Calculated properties

[DD-PBE0 on HSE06 geometries] m-ZrO₂, Ta-for-Zr substitution complexed with an Al-for-Zr substitution (Ta_Zr–Al_Zr), charge +1, spin 1/2, about C1 symmetry, nucleus: O with 3 Zr at 2.04 to 2.19 Å, 2.78 Å from the atom with the most spin (remark: a lower, rearranged state exists): isotropic ¹⁷O hyperfine coupling a = -7.78 MHz, axial ¹⁷O hyperfine coupling b (A∥ = a + 2b) = -7.36 MHz, quadrupole coupling eQVzz/h of ¹⁷O = 1.13 MHz, net spin on the atom (in its Voronoi cell) = 0.041 electrons
[DD-PBE0 on HSE06 geometries] MgO (Fm3̄m, no. 225), Zr-for-Mg substitution (Zr_Mg), charge 0, spin 1, about D4h symmetry, nucleus: O with 6 Mg at 2.10 to 2.11 Å, 3.64 Å from the atom with the most spin, mean of 8 alike: isotropic ¹⁷O hyperfine coupling a = -0.21 MHz, axial ¹⁷O hyperfine coupling b (A∥ = a + 2b) = -0.25 MHz, quadrupole coupling eQVzz/h of ¹⁷O = 0.05 MHz, net spin on the atom (in its Voronoi cell) = 0.003 electrons